CCSD(T)//PBE0-D3(BJ) gives the gas-phase reaction IrI3 → IrI2 + I (remark: not checked against measurements; the program warned about an electronic state; a ground state's spin is unsure; spin-orbit coupling is treated only roughly) a reaction enthalpy at 298 K of 164.7 kJ/mol.

rev-vdW-DF2 predicts that Al(N(CH3)2) adsorbed on Al/Rh-terminated RhAl(110) precovered with 5.9 P per nm² (surface cell area 1.01 nm²) (remark: the surface itself rearranges) has a net Bader charge on the adsorbate of 1.25 e, a work function change on adsorption of -0.55 eV and a highest harmonic wavenumber of the adsorbate of 2995 cm-1.

rev-vdW-DF2 predicts that the band of the Si-O stretch of O bonded to B and Si (mixed with the B-Cl stretch of Cl bonded to B; one mode per cell) at the reacting site after the step O-SiMe3* + BCl3 → O-BCl2* + SiMe3Cl (earlier: SiMe3(NMe2) binds at O-H and loses NMe2 as HNMe2) on (101) surface of α-cristobalite SiO2 with 4.9 Q³ silanols/nm² (cell area 1.6 nm²) (remark: such values missed their lab check in r2SCAN+rVV10; the product may have lower forms) has a harmonic wavenumber of 837 cm-1.

PBEsol on r2SCAN geometries gives cadmium diffusing by the vacancy mechanism in cubic Ta [Im-3m] (substitutional on the Ta site, paired with V_Ta) (remark: not checked against measurements) a migration barrier (in all three dimensions) of 0.93 eV, a top of the highest hop in which the guest moves (above the lowest guest-vacancy pair) of 0.71 eV and a solute-vacancy binding energy (positive if they attract) of 0.30 eV.

ωB97M-V//ωB97X-D3(BJ) gives the gas-phase oxygen transfer Mo(CH2CHCHCH2)2 + N2O → MoO(CH2CHCHCH2)2 + N2 (remark: this method missed its lab check on activation energies; a far lower saddle may exist) an activation enthalpy at 298 K (from separated reactants, singlet path) of -6.8 kJ/mol.

a mean-field microkinetic model on rev-vdW-DF2 (worse than guessing on published processes) gives thermal ALD of ZrSi2 on Si-terminated ZrSi2(021) (axes c < a < b) from Zr(CH3)2Cp2, then Si3H8 (doses: 10 Pa for 2 s then 100 Pa for 10 s, with 5 s purges) (remark: this model missed its lab check; the model has no sink for the precursor's carbon, so any that stays limits growth; no growth of ZrSi2, with solid SiC favoured; that may be false, as this functional puts deposition too far uphill) a net Si growth per cycle (100 °C) of 0.00 atoms/nm², a net Zr growth per cycle (100 °C) of 0.00 atoms/nm², a net Si growth per cycle (200 °C) of 0.00 atoms/nm², a net Zr growth per cycle (200 °C) of 0.00 atoms/nm², a net Si growth per cycle (300 °C) of 0.00 atoms/nm² and a net Zr growth per cycle (300 °C) of 0.00 atoms/nm².

r2SCAN+rVV10 gives single Nb atom on unsupported 1H-phase WS2 monolayer with a pore left by removing one W and its full shell of six S (at the energy maximum along the penetration reaction coordinate) a distance from the sheet's mid-plane of 0.43 Å, a Bader charge of Nb of 0.87 e, a Hirshfeld moment of Nb of 0.25 μB, a net spin moment of 1 μB, a shortest Nb-W distance of 2.93 Å and a deformation energy of the sheet of 0.78 eV.

HSE06 hybrid DFT predicts that Cr on Ti's site in tetragonal SrTiO3 [I4/mcm] (charge 0, spin 1, about C1 symmetry) (remark: some of the distortion may be the host's own) has a net spin on all the Cr atoms of 1.93 electrons, a net spin on all the O atoms of 0.04 electrons, a net spin on all the Sr atoms of 0.01 electrons and a net spin on all the Ti atoms of 0.02 electrons.